{"formula": "Sr2CoRu3Si4 (001)", "sg": "P-4m2", "xc": "RPA, on RPBE's structures", "RPA adsorption energy of CO [eV]": -0.52}